First-principles data

With r2SCAN+rVV10, we obtain for triclinic C10H10ClFN2OS (space group P-1, #2) an E_f of -0.24 eV atom⁻¹.
With DFT-r2SCAN, we obtain for LaTa2Al4 (space group I4/mmm) an E_f of -0.34 eV atom⁻¹.
Calculations on trigonal SrSnGe (space group P3m1, #156) with DFT-r2SCAN yield an E_f of -0.58 eV atom⁻¹.
Calculations on Sr3Zn2 (space group P4/mbm) with DFT-r2SCAN yield an E_f of -0.14 eV atom⁻¹.
Calculations on orthorhombic CsPaPuO6 (space group Imma, #74) with DFT-r2SCAN yield an E_f of -3.03 eV atom⁻¹.
Calculations on monoclinic CsRb2AgF6 (space group P2_1/c, #14) with DFT-r2SCAN yield an E_f of -2.31 eV atom⁻¹.
With r2SCAN+rVV10, we obtain for monoclinic Rb2Y2USe6 (space group C2/m, #12) an E_f of -1.89 eV atom⁻¹.
Calculations on orthorhombic Y2NiSb (space group Pnma, #62) with DFT-r2SCAN yield an E_f of -0.88 eV atom⁻¹.
With r2SCAN+rVV10, we obtain for HgV2Se4 (space group C2/m) an E_f of -0.66 eV atom⁻¹.
Calculations on tetragonal lanthanum gallate (space group I4/mcm, #140) with DFT-r2SCAN yield an E_f of -2.96 eV atom⁻¹.
Calculations on monoclinic C12H8CdN4O2 (space group P2_1/c, #14) with r2SCAN+rVV10 yield an E_f of -0.11 eV atom⁻¹.
With r2SCAN+rVV10, we obtain for RbK2Bi (space group Fm-3m) an E_f of -0.52 eV atom⁻¹.
With r2SCAN+U+rVV10, we obtain for trigonal SnVCl6 (space group P-31c, #163) an E_f of -1.34 eV atom⁻¹.
With DFT-r2SCAN, we obtain for monoclinic Ti3Rh6Al (space group P2_1/m, #11) an E_f of -0.85 eV atom⁻¹.
Calculations on monoclinic Tl2SnVBr6 (space group P2_1/c, #14) with r2SCAN+U+rVV10 yield an E_f of -0.97 eV atom⁻¹.
Calculations on K2OsO2Br4 (space group I4/mmm) with r2SCAN+rVV10 yield an E_f of -1.24 eV atom⁻¹.
Calculations on orthorhombic La2YNi (space group Cmcm, #63) with DFT-r2SCAN yield an E_f of -0.12 eV atom⁻¹.
Calculations on Mn3Fe8Si5 (space group Pm-3m) with DFT-r2SCAN yield an E_f of -0.21 eV atom⁻¹.
With r2SCAN+U, we obtain for rhombohedral Mn6SbO12 (space group R-3, #148) an E_f of -1.87 eV atom⁻¹.
With DFT-r2SCAN, we obtain for Sr2Rh4Bi3Sb (space group P-4m2) an E_f of -0.54 eV atom⁻¹.
With DFT-r2SCAN, we obtain for tetragonal RbKCl2F8 (space group I-4, #82) an E_f of -1.51 eV atom⁻¹.
Calculations on tetragonal CaLaBi (space group I4/mmm, #139) with r2SCAN+rVV10 yield an E_f of -0.93 eV atom⁻¹.
Calculations on AcGaNpO6 (space group P312) with DFT-r2SCAN yield an E_f of -2.97 eV atom⁻¹.
Calculations on hexagonal Mn4AuGeN2 (space group P-6m2, #187) with DFT-r2SCAN yield an E_f of -0.40 eV atom⁻¹.
Calculations on CeCdV2O8 (space group I-4m2) with DFT-r2SCAN yield an E_f of -2.67 eV atom⁻¹.
Calculations on tetragonal TaMo8 (space group I4/mmm, #139) with DFT-r2SCAN yield an E_f of -0.06 eV atom⁻¹.
With r2SCAN+rVV10, we obtain for orthorhombic Er4O3Br4 (space group Pmm2, #25) an E_f of -2.98 eV atom⁻¹.
With DFT-r2SCAN, we obtain for cubic Hf6PdSn (space group Pm-3, #200) an E_f of -0.25 eV atom⁻¹.
Calculations on monoclinic Sr2GeAsN (space group P2_1/m, #11) with DFT-r2SCAN yield an E_f of -0.88 eV atom⁻¹.
Calculations on monoclinic Rb2Sr2TeO6 (space group C2/m, #12) with DFT-r2SCAN yield an E_f of -2.10 eV atom⁻¹.
Calculations on tetragonal Ca2Ni3As4 (space group P4mm, #99) with DFT-r2SCAN yield an E_f of -0.74 eV atom⁻¹.
With DFT-r2SCAN, we obtain for tetragonal SrCuGa3 (space group I4mm, #107) an E_f of -0.43 eV atom⁻¹.